Simulation summary

RhSnTe [P21/c, monoclinic], -1.5% (010) biaxial strain | DFT (PBEsol) | volume: 22 Å³ per atom